Computed values

## Zr₃AgZn₂ (P4/mmm), (001)-plane biaxial strain: +1.6%, cell clamped out of plane
PBEsol results
lowest optical phonon at the zone centre (negative if imaginary): 76.94 cm⁻¹